1. Rb₃MnH₈ (space group P6₃mc): r²SCAN magnetic moment per atom 0.17 Bohr magnetons per atom
2. La₂Sc₄Ge₃O₂ (space group I4/mmm): r²SCAN magnetic moment per atom 0.14 Bohr magnetons per atom
3. CaLaO₂(O₂) (space group Cm): r²SCAN magnetic moment per atom 0.17 Bohr magnetons per atom
4. CrSn₂Se₄ (space group Pbam): r²SCAN magnetic moment per atom 0.37 Bohr magnetons per atom
5. K₃Sr₂PuO₆ (space group C2/m): r²SCAN magnetic moment per atom 0.00 Bohr magnetons per atom
6. Na3Cd2PdO6 (space group C2/m): r²SCAN magnetic moment per atom 0.08 Bohr magnetons per atom
7. TaMnPt₆ (space group P4/mmm): r²SCAN magnetic moment per atom 0.62 Bohr magnetons per atom
8. Cs₃HgF₆ (space group P2₁/c): r²SCAN magnetic moment per atom 0.00 Bohr magnetons per atom
9. V₂CrCo₃Ga₂ (space group Pn-3m): r²SCAN magnetic moment per atom 0.13 Bohr magnetons per atom
10. MgMnS2 (space group R3m): r²SCAN magnetic moment per atom 0.00 Bohr magnetons per atom
11. Cr4TiTe8 (space group P-3m1): r²SCAN+rVV10 magnetic moment per atom 0.89 Bohr magnetons per atom
12. Co2AuSe4 (space group Fd-3m): r²SCAN magnetic moment per atom 0.00 Bohr magnetons per atom